Calculated properties

SnSi3C2Ge2 [Pm] (at 20 GPa) was studied in r²SCAN, where its density of electronic states g(E) within roughly 0.2 eV on either side of the Fermi level equals 0.179 states/eV per atom.